{"formula": "As on Si's site near the interface of pseudomorphic Si0.75Ge0.25 on Si(001)", "case": "2.0 Å into the Si from interface 1, at a site bonded to 4 Si, Fermi level at the VBM of Si0.75Ge0.25, against grey As and Si", "xc": "HISS", "remark": "one site in one model; not checked against measurements", "E^f (q = +1) [eV]": -0.47}
{"formula": "cubic Y2O3", "sg": "Ia-3", "case": "F on O's site, net spin 1 μB at charge 0 and 0 μB at charge -1, in a metastable form at charge 0", "xc": "HSE06", "remark": "it has rearranged away from the named sites", "(-/0) charge transition level above the VBM [eV]": 4.69, "(-/0) charge transition level below the CBM [eV]": 0.97}
{"formula": "the gas-phase dissociative ionization e⁻ + AlMe2(Me-amd) → AlMe(Me-amd)⁺ + CH3 + 2 e⁻", "case": "Me-amd: N,N'-dimethylacetamidinato", "xc": "CCSD(T)//ωB97X-D3(BJ)", "remark": "not checked against measurements", "E_th (thermochemical, 0 K) [eV]": 8.58}
{"formula": "bare β-Si3N4(0001)", "case": "etch step *NH2 + *NH → *N + NH3(g) (NH3 forming from NH2 and a neighbouring NH; once the site has reacted with 3 HBr), 1.50 nm² cell", "xc": "rev-vdW-DF2//r2SCAN+rVV10", "remark": "not checked against measurements; the surface is metastable, as it has a lower form", "desorption energy E_des of the volatile product [eV]": 1.83}
{"formula": "amorphous In-Ga oxide (In:Ga = 1:2)", "case": "H atom (neighbours Ga at 1.58 Å (which has 3 O); nearest O at 2.69 and 2.90 Å) at an O vacancy holding one H (charge 0; as H on metal; the missing O was bonded to 1 In and 2 Ga; nearest metals Ga at 1.7 Å, In at 2.1 Å, Ga at 2.4 Å, In at 3.0 Å and Ga at 3.6 Å)", "xc": "LAK on r2SCAN geometries", "remark": "a learned potential made the glass; it may ionize in a larger cell; this form is never the stable one in HSE06", "s-orbital spin population in the atom's PAW sphere [electrons]": 0.018}
{"formula": "Pt(PF₃)* → Pt* + PF₃* step on a PtSi(011) surface (b < a < c) terminated by Si and precovered with 10.1 Si atoms per nm²", "case": "in-plane cell area 1.58 nm²", "xc": "optB88-vdW//rev-vdW-DF2", "remark": "the same calculation in rev-vdW-DF2 missed its lab check on clean surfaces' barriers; the surface itself rearranges; the saddle has no imaginary mode on a rigid slab", "transition-state energy relative to the separately adsorbed products [eV]": 0.54}
{"formula": "Al_3 on ML 1T-SnS₂", "xc": "r2SCAN+rVV10", "remark": "this method missed its lab check; reactions weren't searched for, so a lower one may exist", "ΔE (surface-bond-breaking vs lowest-energy intact configuration) [eV]": -5.23}
{"formula": "InAs (F-43m) at a substitutional Hf doping level of 5.6×10²⁰ cm⁻³ (In-site dopant fraction x = 3.12%)", "case": "regular array of uncharged dopant atoms, r2SCAN+rVV10-optimized cell of the undoped host, spin-orbit effects omitted", "xc": "TASK on r2SCAN geometries", "remark": "not checked against measurements", "calculated forbidden energy gap of the dopant-free host [eV]": 0.654}
{"formula": "amorphous gallium-zinc oxide (2:1 Ga:Zn)", "case": "O atom (bonded to 3 Ga; 3.01 Å from the defect) at an O vacancy with one H 3.4 Å away (charge +1; as H on metal; the missing O was bonded to 2 Ga and 1 Zn; the metals nearest to the vacant site are Ga at 1.7 Å, Ga at 2.0 Å, Zn at 2.1 Å, Ga at 3.3 Å and Zn at 3.4 Å)", "xc": "r2SCAN", "remark": "such values missed their lab check; a learned potential made the glass", "C_Q (e²qQ/h) of ¹⁷O [MHz]": 4.32, "asymmetry parameter η of the electric field gradient tensor": 0.57}
{"formula": "Sc adatom defect in free-standing monolayer MoTe₂ (2H phase)", "xc": "HSE06", "remark": "the same atoms are lower as another defect; such values missed their lab check", "(0/+) charge transition level above the VBM [eV]": 0.88, "(0/+) charge transition level below the CBM [eV]": 0.69, "absolute (+1/0) transition level (vacuum level = 0) [eV]": -4.33}
{"formula": "AlN (aluminum nitride)", "case": "Ca incorporated on the Al sublattice neighboring the H interstitial, charge +1, spin 1/2, about C1 symmetry, nucleus: Ca with 5 N at 2.17 to 2.86 Å, part of the defect, 2.24 Å from the atom with the most spin", "xc": "HSE06", "C_Q(⁴³Ca) [MHz]": -3.76, "η_Q": 0.29, "Voronoi spin population of the atom [electrons]": 0.049, "s-orbital spin population in the atom's PAW sphere [electrons]": 0.009, "p-orbital spin population in the atom's PAW sphere [electrons]": 0.011, "d contribution to the site's PAW-sphere spin magnetisation [electrons]": 0.033}
{"formula": "Ta(110) with 3.3×10¹⁴ F/cm² on its terrace", "case": "etch step *TaF3 + *F → TaF4(g) (the Ta is an adatom, and takes F from the terrace), surface area of 1.23 nm² per cell", "xc": "r2SCAN+rVV10", "ZPE correction to the activation energy (from the start of the reaction path) [eV]": -0.02}
{"formula": "amorphous indium-zinc oxide (1:3 In:Zn)", "case": "O atom (bonded to 4 Zn; 3.95 Å from the defect) at an O vacancy (charge +2; the missing O was bonded to 3 In and 1 Zn; nearest metals In at 2.0 Å, Zn at 2.3 Å, In at 2.4 Å, In at 2.7 Å and In at 3.5 Å)", "xc": "LAK on r2SCAN geometries", "remark": "such values missed their lab check; a learned potential made the glass; includes a lasting rearrangement of the glass", "C_Q (e²qQ/h) of ¹⁷O [MHz]": 2.32}
{"formula": "fluorite CaF₂", "case": "O incorporated on the F sublattice neighboring O incorporated on the F sublattice, most favourable atomic arrangement for each defect charge", "xc": "DD-r2SCAN", "remark": "not checked against measurements", "relaxation volume in charge state +2 with the Fermi level at the valence band maximum [Å3]": 15.3, "relaxation volume of the defect with charge +2, electron chemical potential at the CBM [Å3]": 38.0}
{"formula": "reaction Ni(CH2CHCH2)(Cp)* + H* → Ni(Cp)* + CH3CHCH2* on Al-terminated NiAl(100)", "xc": "RPBE//rev-vdW-DF2", "remark": "no saddle was found on the path", "activation energy along the proposed path, from separately adsorbed reactants [eV]": 0.85}
{"formula": "rs-GaN with 2.08 cation% Li and 4.17 cation% Hf", "case": "zero stress, one Ga₄₅Hf₂LiN₄₈ special quasirandom structure (SQS)", "xc": "HSE06 on r2SCAN+rVV10 geometries", "remark": "the same calculation in r2SCAN+rVV10 missed its lab check", "energy referenced to the wurtzite polymorph [meV per formula unit]": 832.4}